Within r²SCAN, In3GaS4Te2 (Cm) is found to have an energy of formation of -0.58 eV/atom.
Ca2CrVO6 (C2/m) was studied in PBEsol+DMFT, where its largest lasting moment of a d shell in the paramagnet equals 2.831 μB and its largest instantaneous moment of a d shell equals 3.021 μB.
Within MACE-MPA-0 (machine-learned potential), Lu2Si2Se7 (C2/m) is found to have a lowest optical phonon at the zone centre (negative if imaginary) of -95.84 cm⁻¹.
Within B1WC, epsilon-molybdenum trioxide (sheared by +1.5% between the [100] and [010] axes) is found to have an onset of strong absorption (10 per μm) of 4.287 eV, a reflectance at 589 nm of 17.44 %, a refractive index at 589 nm of 2.434, an extinction coefficient at 589 nm of 0.000, a refractive index at 193 nm of 1.868 and an extinction coefficient at 193 nm of 1.717. Experiment gives unstrained MoO3 (Pnma) a refractive index of 2.3.
Co2Fe4Ni3 (C2/m) was studied in EAM (force field) (remark: without LO-TO splitting), where its top optical phonon equals 267 cm-1.
Within v2-sregTM, TiTaNbMo6 (P312) is found to have a density of states within about 0.2 eV of the Fermi level of 0.711 states/eV per atom.
K2CdSnI6 (R3) was studied in GGA-PBEsol, where its volume equals 41.2 Å³/atom.
Within GGA-PBEsol, Pt4CuAl3 (P2/m) is found to have an energy of formation of -0.82 eV/atom.
Within SOGGA, Sc2MnCuC (P4/mmm) (remark: not the ground state; doubtful: it includes the strain energy of another functional's geometry) is found to have an energy of formation of -0.25 eV/atom.
Within r2SCAN+D3(BJ), PTeF3 (Pmn21) (at 8 GPa) is found to have a calculated band gap of 2.27 eV.
Within GGA-PBEsol, Co2NiCu (P21/m) (+3% uniaxial strain along [100]) is found to have a volume of 10.7 Å³/atom.
Zr6CrSb2 (P-62m) was studied in HISS, where its density of states within about 0.2 eV of the Fermi level equals 0.388 states/eV per atom.